DFT results

LiRuO3 in C2/m by OFR2 (remark: doubtful: the cell isn't fully relaxed) -> electronic density of states near the Fermi level (within about 0.4 eV) 0.462 states/eV per atom
ordered Ta$_{0.25}$Nb$_{0.75}$O$_{2}$ in Immm by HSE06 hybrid DFT (remark: doubtful: it includes the strain energy of another functional's geometry) -> heat of formation -2.6 eV atom⁻¹
MgMnIn$_{4}$Se$_{3}$S$_{5}$ in Cm by r2SCAN meta-GGA -> net spin moment 0.4 μ_B/atom
Mg$_{2}$Ga in P31c, cadmium dopant on a gallium site ($\mathrm{Cd_{Ga}}$) (site 1 of 2), substitution level 1/18 by DFT (PBEsol) -> length of lattice vector a 7.787 Å, c-axis lattice parameter 6.772 Å, average of the 9 shortest interatomic distances from the doping site 2.881 Å, relative change in volume per atom 0.597 %
Ag$_{2}$ZnIn in I4/mmm, copper dopant on a silver site ($\mathrm{Cu_{Ag}}$), substitution level 1/16 by r2SCAN meta-GGA -> electronic density of states near the Fermi level (within about 0.4 eV) 0.271 states/eV per atom
SrRu2Ge2 in I4/mmm by r2SCAN meta-GGA -> length of lattice vector a 4.323 Å, c-axis lattice parameter 10.32 Å
V$_{4}$W$_{5}$ in I4/mmm by HSE12 -> electronic density of states near the Fermi level (within about 0.4 eV) 0.586 states/eV per atom
NiVO$_{4}$ in Imma, molybdenum dopant on a vanadium site ($\mathrm{Mo_{V}}$), substitution level 1/6 by r2SCAN+rVV10 -> cell spin magnetic moment 7 μB, highest spin moment of any atom 1.212 μB
Ca2MgZnN in P4/mmm by HSE12s -> bulk modulus K 56 GPa
PdZrAs2, (100) film, about 8 Å thick (on the ordered crystal's own axes), with Pt for the outermost Pd by HSE06 hybrid DFT -> computed band gap 0.0 eV
La2Ag3InAl4 in P-4m2 by r2SCAN meta-GGA -> length of lattice vector a 4.458 Å, c-axis lattice parameter 10.98 Å
Ta2N in P-31m, Co substituting for Ta, 1 in 18 by r2SCAN meta-GGA -> substitutional energy 2.4 eV
BaNi2Sn2O7 in I4/mmm, F substituting for O (6-fold site), 1 in 14 by r2SCAN meta-GGA (remark: not the ground state; doubtful: the moment doesn't fit the electron count, so bands are partly filled on this k-mesh) -> cell spin magnetic moment 7.588 μB, highest spin moment of any atom 1.619 μB
YAg$_{8}$ in I4/mmm, (110) facet, thickness t = 12.4 Å by r2SCAN meta-GGA -> E$_{vac}$ − E$_{F}$ 4.1 eV
Ca$_{2}$Au$_{3}$Zn$_{6}$ in P$\bar{6}$2m by r2SCAN meta-GGA -> length of lattice vector a 7.714 Å, c-axis lattice parameter 4.107 Å, volumetric mass density 8.343 g/cm³, mean nearest-neighbour distance 2.660 Å, minimum interatomic distance 2.524 Å
NaBa$_{2}$Ni$_{3}$O$_{6}$ in Fmmm, neutral interstitial sodium ($\mathrm{Na_{i}}$), supercell size: 24 atoms by HISS -> computed width of the largest electronic gap close to E$_{F}$ 2.060 eV, computed E$_{gap}$ (HOMO-LUMO) 1.560 eV, cell spin magnetic moment 1 μB, highest spin moment of any atom 0.531 μB
Sc$_{2}$Rh$_{5}$GaB$_{2}$ in P4/mbm, neutral gallium-on-rhodium antisite defect ($\mathrm{Ga_{Rh}}$) (14-fold site), 40-atom supercell, referenced to the pure elements by GAM (remark: doubtful: it includes the strain energy of another functional's geometry) -> defect formation energy 1.9 eV
Sr$_{4}$PSbICl in P2/m by DFT (PBEsol) (remark: doubtful: the cell and its end members may not have kept one structure) -> alloy formation enthalpy from the P2/m parent compounds Sr$_{4}$PSbI$_{2}$ and Sr$_{4}$PSbCl$_{2}$ 32.80 meV atom⁻¹
Sr$_{3}$PtIn$_{3}$Sn$_{2}$ in P$\bar{6}$2m by MACE-MPA-0 (machine-learned potential) -> heat of formation -0.6 eV atom⁻¹
corundum-type Ti$_{2}$O$_{3}$, tin dopant on a titanium site ($\mathrm{Sn_{Ti}}$), substitution level 1/16 by DFT (PBEsol) -> electronic density of states near the Fermi level (within about 0.4 eV) 0.520 states/eV per atom
ZrTi2Sn2Se10, sheet by HSEsol -> E$_{vac}$ − E$_{CBM}$ 5.3 eV
ordered AlP$_{0.25}$As$_{0.75}$ in P3m1, silicon dopant on an arsenic site ($\mathrm{Si_{As}}$) (site 2 of 3), substitution level 1/12 by r2SCAN0 (remark: doubtful) -> cell spin magnetic moment 0.000 μB, highest spin moment of any atom 0.000 μB
9R-BaRuO$_{3}$, selenium dopant on an oxygen site ($\mathrm{Se_{O}}$) (site 1 of 2), substitution level 1/18 by r2SCAN+D3(BJ)-ATM (remark: doubtful: it includes the strain energy of another functional's geometry) -> substitutional energy 4.0 eV
Ba$_{3}$Pb$_{5}$Si$_{4}$O$_{16}$ in Pm by r2SCAN meta-GGA -> average Ba nearest-neighbor distance 2.609 Å, average Pb nearest-neighbor distance 2.302 Å